Calculated properties

ScInSi2O7 in No. 74, (001)-plane biaxial strain: -2% / r²SCAN / computed band gap 3.56 eV